DFT results

Hf2ZnO5 (No. 62) was studied in r2SCAN meta-GGA, where its average volume per atom equals 12.6 Å³/atom.